Q: What does HSE06 give for a missing O atom near the interface of SiO$_2$ on a relaxed Si$_{0.5}$Ge$_{0.5}$(001) substrate (at a depth of 0.0 Å in amorphous SiO$_2$ from interface 1, 2-fold coordinated by Si) (remark: one site in one model; this method missed its lab check)?
A: The isotropic Si-29 hyperfine coupling constant of the atom with the largest spin density, charge state -1 is -733.6 MHz.

Q: What does HSE06 give for a near-interface Si_C defect in SiO$_2$/4H-SiC(11-20) (site coordinated to 4 Si in the 4H-SiC layer, at a distance of 0.5 Å from interface 1) (remark: one site in one model; involves a charge that breaks a bond of the interface's own; this method missed its lab check)?
A: The isotropic Si-29 hyperfine coupling constant of the atom with the largest spin density, charge state +1 is -292.6 MHz.